First-principles data

Within r2SCAN, the 48 Zn atoms in indium zinc oxide (amorphous, 1 In per 2 Zn) (quenched, defect-free, sample ID 2) (remark: not checked against measurements; a learned potential made the glass) is found to have an initial-state contribution to the zinc 1s binding-energy shift, averaged over the 39 atoms bonded to 4 O and referenced to the average of all zinc atoms of 0.01 eV and an initial-state contribution to the zinc 1s binding-energy shift, averaged over the 7 atoms bonded to 5 O and referenced to the average of all zinc atoms of -0.29 eV.
Within r2SCAN, the 18 Zn atoms in amorphous In-Ga-Zn-O (In:Ga:Zn = 1:2:1) (quenched, defect-free, sample ID 2) (remark: not checked against measurements; a learned potential made the glass) is found to have an initial-state contribution to the zinc 1s binding-energy shift, averaged over the 11 atoms bonded to 4 O and referenced to the average of all zinc atoms of 0.00 eV and an initial-state contribution to the zinc 1s binding-energy shift, averaged over the 7 atoms bonded to 5 O and referenced to the average of all zinc atoms of 0.00 eV.
Within r2SCAN, the 24 Zn atoms in amorphous InGaZnO4 (quenched, defect-free, sample ID 4) (remark: not checked against measurements; a learned potential made the glass) is found to have an initial-state contribution to the zinc 1s binding-energy shift, averaged over the 21 atoms bonded to 4 O and referenced to the average of all zinc atoms of -0.02 eV.
Within r2SCAN, the 24 Zn atoms in amorphous In-Ga-Zn oxide (In:Ga:Zn = 4:2:3) (defect-free, quenched sample 2) (remark: not checked against measurements; a learned potential made the glass) is found to have an initial-state contribution to the zinc 1s binding-energy shift, averaged over the 18 atoms bonded to 4 O and referenced to the average of all zinc atoms of 0.03 eV and an initial-state contribution to the zinc 1s binding-energy shift, averaged over the 6 atoms bonded to 5 O and referenced to the average of all zinc atoms of -0.08 eV.